Simulation summary

beta-trisilicon tetranitride (space group P63/m, No. 176), complex of germanium on the silicon site and an oxygen interstitial defect, charge -1, spin 1/2, about C1 symmetry, nucleus: Si with 4 N at 1.72 to 1.75 Å, 2.98 Å from the atom with the most spin / HSE06 hybrid DFT (remark: this charge is never the stable one) / local spin population from Voronoi analysis 0.000 electrons